When a Ga atom (bonded to 4 O at 1.81 to 1.90 Å) in amorphous ternary oxide containing indium and gallium in a mole ratio of 1 to 5 (quenched, defect-free, sample ID 7) is calculated with DFT (r2SCAN) (remark: such values missed their lab check; a learned potential made the glass), the C_Q (e²qQ/h) of ⁷¹Ga is 15.5 MHz and the quadrupole asymmetry parameter η is 0.78.

We ran HISS on an O vacancy with added F near the interface of nitrided SiO2 on the polar faces of 4H-SiC (depth 0.9 Å in the nitrided amorphous SiO2 from interface 1 with the Si-face (0001) 4H-SiC) (remark: one site in one model; not checked against measurements) and found that its passivation energy (negative if exothermic) relative to molecular F2, for E_F at the 4H-SiC mid-gap is -4.78 eV and its defect passivation reaction energy from HF evolving 1/2 H2, exothermic negative, E_F at midgap of 4H-SiC is -1.74 eV.

We ran G0W0@ωB97X-D3(BJ)//ωB97X-D3(BJ) on gaseous RhCp(CO)(SMe2) (name: carbonyl(cyclopentadienyl)(dimethyl sulfide)rhodium) (remark: not checked against measurements) and found that its E_B of occupied level 25 (numbered from the HOMO, degenerate levels grouped) is 26.7 eV and its E_B of occupied level 26 (numbered from the HOMO, degenerate levels grouped) is 33.3 eV.

We ran G0W0@ωB97X-D3(BJ)//ωB97X-D3(BJ) on gaseous Si(CF3)2 (name: bis(trifluoromethyl)silicon) (remark: not checked against measurements) and found that its E_B of occupied level 10 (numbered from the HOMO, degenerate levels grouped) is 20.3 eV, its E_B of occupied level 11 (numbered from the HOMO, degenerate levels grouped) is 21.0 eV, its E_B of occupied level 12 (numbered from the HOMO, degenerate levels grouped) is 23.6 eV, its E_B of occupied level 13 (numbered from the HOMO, degenerate levels grouped) is 23.8 eV, its E_B of occupied level 14 (numbered from the HOMO, degenerate levels grouped) is 38.2 eV and its E_B of occupied level 15 (numbered from the HOMO, degenerate levels grouped) is 40.8 eV.

When substitutional Ge at the Ni site 1.6 Å below the Ni/Si-terminated NiSi(010) surface (lattice constants ordered b < a < c, germanium displaced from the site upon relaxation) is calculated with r2SCAN+rVV10 on rescaled rev-vdW-DF2 geometries (remark: the same calculation in rev-vdW-DF2 missed its lab check on pure metals; metastable, as a structure with a displaced host atom lies lower), the E_f(Ge_Ni) vs. solid Ge and FM bulk Ni is 2.41 eV and the impurity segregation energy, E(this site) − E(same site type 5.0 Å deep) is -0.91 eV.

We ran hybrid DFT (HSE06) on gold on the tungsten site in 2H-WS2 in P6_3/mmc, No. 194 and found that its distance between Au and its nearest neighbor S in the +1 charge state is 2.34 Å and its Au off-site displacement, q = +1 is 0.55 Å.

We ran DFT (r2SCAN) on Fe on Si's site in RhSi in Pnma (remark: not checked against measurements) and found that its heat of solution of iron (references: bulk Fe and bulk Si) is 2.57 eV.

When a Ga atom (bonded to 4 O; to 5 O without the defect; 3.66 Å from the defect) at interstitial H (charge +1; as a hydroxyl; nearest metals Ga at 2.3 Å, In at 2.6 Å, In at 2.7 Å, In at 2.9 Å and In at 2.9 Å) in In-Ga-Zn oxide (amorphous, 2:3:1 metal atomic ratio) is calculated with HSE06 on r2SCAN geometries (remark: such values missed their lab check; a learned potential made the glass), the C_Q (e²qQ/h) of ⁷¹Ga is 20.5 MHz.

We ran r2SCAN+rVV10 on In2S3 bilayer (α-In2Se3 type) with the upper layer fourfold side up on the lower layer fourfold side down, sliding from AbBcA BaCcB to AbBcA CbAaC (+4% in-plane biaxial strain, sites labeled bottom to top, uppercase for anions and lowercase for cations) (remark: this method missed its lab check) and found that its domain wall width w_shear (FK model) is 2.84 nm.

When an α-In2Se3-type monolayer of AlGaSe3 (Se-Al-Se-Ga-Se from the bottom) (AbBaC stacking (polar) at the polar form's lattice, energy zero at the polar form with the 4-fold metal below) is calculated with DFT (LDA) (remark: not checked against measurements), the E − E_polar is -2.55 meV per 5-atom cell.

When a hydroxyl's O at interstitial H (charge +1) in In-Ga-Zn oxide (amorphous, 2:2:1 metal atomic ratio) is calculated with HSE06 ΔSCF on r2SCAN geometries (remark: a learned potential made the glass; without the cell's charged background, about 0.2 eV higher per unit of positive charge; some sites include a lasting rearrangement of the glass), the average O 1s binding energy shift of 33 sites with respect to the O average in the defect-free film is 1.38 eV, the lowest O 1s core-level shift among 33 sites, relative to the mean O 1s binding energy of the defect-free film is 0.31 eV and the E_b(O 1s, highest of 33 sites) − E_b(O 1s, defect-free film mean) is 2.29 eV.

We ran detailed balance with unit sticking on optB88-vdW//rev-vdW-DF2 on AlCl surface species on a Ni2Al3(10-11) slab with aluminum termination (remark: the same calculation in rev-vdW-DF2 missed its lab check on binding energies) and found that its common logarithm of the desorption rate coefficient k_des in s⁻¹ at 200 °C is -6.8, its common logarithm of the desorption rate coefficient k_des in s⁻¹ at 300 °C is -2.9 and its common logarithm of the desorption rate coefficient k_des in s⁻¹ at 400 °C is -0.2.